clean (001)-oriented monoclinic HfO$_{2}$ surface, F atom (bonded to Hf of the surface) of reacted F2 (split into 2 × F (on Hf)), coverage 0.95 per nm² | HSE06 ΔSCF on r2SCAN+rVV10 geometries (remark: its lab check passed, but had no case like this; the surface is metastable, as it has a lower form; other products may be lower) | binding energy E$_{b}$ of the fluorine 1s level with respect to the vacuum level of the surface without adsorbates (calibrated to one measured line) 689.84 eV